hydroxyl-terminated bixbyite Y2O3(111) with 3.1 bridging OH groups per square nanometer, O atom (in ClMoO2; bonded to Mo, and to Y of the surface; one of 2 alike) of the adsorbed product of the step O-H* + MoO2Cl2 → O-MoO2Cl* + HCl, surface concentration Γ = 0.52 nm⁻²; HSE06 ΔSCF on r2SCAN+rVV10 geometries (remark: its lab check passed, but had no case like this; the product may have lower forms; less sure, as electrons probably drifted into a level that the hole pulls down); O 1s core ionization energy (relative to the vacuum level of the surface with no adsorbate, calibrated using one experimental peak): 535.85 eV; O 1s relative binding energy (substrate line set to zero): 3.04 eV
h-BN [P63/mmc], Cr on B's site, with the pure elements as reservoirs; hybrid DFT (HSE06) (remark: a hybrid suits this metal reservoir poorly; not checked against measurements); defect formation energy at mid-gap: 4.74 eV; ground-state defect charge for EF − EV = Eg/2: 0.00 e; energy of formation for net charge +1 with the electron chemical potential at the VBM: 2.86 eV; energy of formation for net charge 0 with the electron chemical potential at the VBM: 4.74 eV; energy of formation for net charge -1 with the electron chemical potential at the VBM: 9.07 eV
monoclinic hafnium(IV) oxide, substitutional Cr impurity at the Hf site, charge -2, spin 2, about C1 symmetry, nucleus: O with 3 Hf at 2.06 to 2.15 Å, 2.71 Å from the atom with the most spin; hybrid DFT (HSE06); isotropic ¹⁷O hyperfine constant A_iso: -4.92 MHz; A_dip(¹⁷O) (A∥ = A_iso + 2A_dip): -0.79 MHz; ∫(ρ↑ − ρ↓) dV over the atom's Voronoi cell: 0.023 electrons; s contribution to the site's PAW-sphere spin magnetisation: 0.002 electrons; p-projected spin magnetization within the atom's PAW sphere: 0.008 electrons
AlN(10-10) surface with each top-layer Al capped by one OH and each top-layer N by one H, band of the torsion of OH bonded to Al (6 modes per cell), 0.9 nm² surface cell; rev-vdW-DF2 (remark: less sure, as it couples to atoms that were held); harmonic band position averaged over modes with intensities as weights: 506 cm⁻¹
CH3CH* → CH3* + CH* on Mo(111); harmonic transition-state theory on rev-vdW-DF2 (remark: this method missed its lab check on barriers); log10(kf/s⁻¹) at 200 °C: 5.0; log10(kf/s⁻¹) at 300 °C: 6.3; log10(kf/s⁻¹) at 400 °C: 7.2; log10(k_rev/s⁻¹) at 300 °C, per site at unit coverages: 0.9
bond-breaking step that turns adsorbed CH2CCHCCH into adsorbed CHCCHCCH plus hydrogen adatom on Al/Ir-terminated IrAl(110); harmonic transition-state theory on RPBE//rev-vdW-DF2; log10(kf/s⁻¹) at 200 °C: 8.4; log10(kf/s⁻¹) at 300 °C: 9.2; log10(kf/s⁻¹) at 400 °C: 9.8; log10(k_rev/s⁻¹) at 300 °C, per site at unit coverages: 7.0; base-10 logarithm of the reactive sticking coefficient at 300 °C: 0.0
polar orthorhombic (Pca21) ZrO2 with uncompensated vacancies on 6.25% of the O sites, stress-free, Zr32O60 cell; hybrid DFT (HSE06) (remark: not checked against measurements); computed E_gap (counting any defect levels): 1.98 eV
F-terminated Si(100)-(2×1) (one F per dimer atom), one impact of a neutral 25 eV Ar atom, incident along the normal, on a line that passes 1.31 Å from Si 2.5 Å below the top and 0.63 Å from Si 3.9 Å below the top, slab at 0 K; r2SCAN+rVV10 on r2SCAN geometries (remark: not checked against measurements; one trajectory, not a mean); lasting energy change (of the relaxed slab holding the Ar and whatever left it, at rest, over the untouched slab and the free projectile): 4.90 eV
amorphous InGaZnO4 generated with a cooling rate of 270 K/ps, In atom (bonded to 6 O; 3.89 Å from the defect) at an O vacancy (charge 0; the missing O was bonded to 1 In, 1 Ga and 2 Zn; nearest metals Ga at 1.7 Å, In at 1.8 Å, Zn at 2.5 Å, Zn at 2.6 Å and Ga at 3.4 Å); DFT (r2SCAN) (remark: not checked against measurements; a learned potential made the glass; with the core hole its sign may differ); initial-state chemical shift of the In 1s binding energy from its mean in the defect-free film: -0.52 eV; change in the atom's initial-state In 1s binding energy on introducing the defect: -0.04 eV
beta-trisilicon tetranitride, substitutional B impurity at the Si site next to a N vacancy, charge -1, spin 1/2, on the N site with 3 Si at a mean 1.73 Å, about Cs symmetry, nucleus: B with 3 N at 1.47 to 1.50 Å, part of the defect, 3.37 Å from the atom with the most spin; DD-PBE0 on HSE06 geometries (remark: this charge is never the stable one); isotropic ¹¹B hyperfine coupling constant: 0.16 MHz; dipolar hyperfine coupling T of ¹¹B (A∥ = a_iso + 2T): 0.76 MHz; CQ(¹¹B): 3.39 MHz; ∫(ρ↑ − ρ↓) dV over the atom's Voronoi cell: 0.011 electrons
dissociative electron capture by gaseous GeOI2 to give GeI2 + O⁻; B2GP-PLYP-D3(BJ)//ωB97X-D3(BJ) (remark: not checked against measurements); thermochemical threshold at 0 K: 2.22 eV
encounter complex in the gas-phase silyl-transfer reaction between NiCl2 and Si2H6 yielding Ni(SiH3)Cl and SiH3Cl, multiplicity = 3; ωB97X-D3(BJ); summed atomic spin populations Σρ_spin of the reactant 1 fragment: 1.86
CH2CHCHC/Ru(0001); rev-vdW-DF2; net Bader charge of the adsorbate: -0.64 e; work function change upon adsorption at one adsorbate per 1.02 nm²: -0.56 eV; top harmonic vibrational frequency of the adsorbed species: 3072 cm⁻¹
amorphous Si2N2O slab bearing NH2 (1.7 nm⁻²), OH (3.4 nm⁻²) and NH (3.4 nm⁻²), reaction Hf(NMe2)4 → HfC8H24N4(H)* (in which the surface's O-H bond parts, with what it took from the surface in brackets; Hf(NMe2)4 = tetrakis(dimethylamido)hafnium), lateral cell area 1.18 nm², under 10 Pa of gas; transition-state theory on HSE06-D3(BJ)//r2SCAN+rVV10 (remark: r2SCAN+rVV10 missed its lab check on sticking probabilities; crowded by its periodic images; from a constrained structure, not a true saddle; its edge-sharing tetrahedra may be unusually reactive; one patch of a glass that a learned potential made; the adsorbed molecule has a nearly broken bond; the slab has a lower form; with estimated vibrations); decadic logarithm of the rate coefficient in s⁻¹ for reaction out of the adsorbed state at 250 °C: 11.0
YAG (yttrium aluminium garnet) [Ia-3d], substitutional Zn impurity at the Al site, at the 24d position, 4 × O at ⟨d⟩ = 1.77 Å; DD-RSH-CAM; d_min(Zn–O), q = -1: 1.93 Å; displacement of Zn from the lattice site in charge state -1: 0.00 Å
AlOs [Pm-3m], Os vacancy; r2SCAN + defect scattering theory (remark: not checked against measurements; spin-orbit coupling would change it); residual resistivity per atomic percent in the dilute limit: 7.19 μΩ cm per at.%